{"compound": "Cu1 Nb1 Pt1 Rh1", "space_group": "#119", "method": "PBEsol", "elastic Debye temperature θD [K]": 378.4}